compound  symmetry  case  method  remark  result
ordered Hf0.5Zr0.5O2  Pc, monoclinic  under 16 GPa pressure  DFT-PBEsol  doubtful  hole effective mass (harmonic mean over directions) 1.310 m_0
Na2NdBiSb  P4/nmm, tetragonal  -  DFT-PBEsol  -  net spin moment 0.71 μB per atom
W4Se3Te5  Pm  -  DFT (LDA)  -  electronic density of states near the Fermi level (within about 0.4 eV) 0.274 states/eV per atom
La2V2ZnGa8  I4/mmm, tetragonal  -  DFT-PBE  -  maximum local spin moment 1.350 μ_B
Si2Bi2O  I4/mmm, tetragonal  under 1 GPa pressure  MS2  -  electronic density of states near the Fermi level (within about 0.2 eV) 0.354 states/eV per atom
Li2FeO3  Cmc21  -  DFT-PBEsol  -  mean atomic volume 10.6 Å^3/atom
Hf3Zr2Se6Te4  P3m1, trigonal  -  vdW-DF  doubtful: it includes the strain energy of another functional's geometry  formation energy -1.13 eV/atom
ZrSi5N8  Pm  -2.4% biaxial strain in the (100) plane  GLLB-SC  -  theoretical band-gap energy 4.48 eV
Al2In2BiAs2Sb  Pmm2, orthorhombic  -3% strain along [010], no Poisson relaxation  PET-OMat-S (machine-learned potential)  -  strain energy E_s 7.354 meV per atom; σ (uniaxial, tension positive) -2.583 GPa
Ba2LaTaO6  Pmm2, orthorhombic  under 2 GPa pressure  DFT-r2SCAN  -  lattice parameter a 4.076 Å; lattice constant b 7.979 Å; cell length c 5.395 Å; crystal density 6.536 g/cm3; average nearest-neighbor distance ⟨d_NN⟩ 2.136 Å
Hf4SSe6Te  P3m1, trigonal  -  PBE+D3(BJ)  -  lattice parameter a 3.709 Å; cell length c 24.52 Å; crystal density 7.660 g/cm3; average nearest-neighbor distance ⟨d_NN⟩ 2.660 Å
CaOsO2Se  P4/mmm  at 3 GPa  DFT (LDA)  -  mean atomic volume 15.3 Å^3/atom